Calculated properties

| Formula | System | Method | Static permittivity perpendicular to c (at fixed strain) | Static permittivity along c (at fixed strain) |
|---|---|---|---|---|
| wurtzite Al$_{0.75}$Sc$_{0.25}$N doped with 8.33% B on the cation sites | stress-free, Al$_{32}$Sc$_{12}$B$_{4}$N$_{48}$ SQS supercell, one configuration | r2SCAN+rVV10 | 9.71 | 12.14 |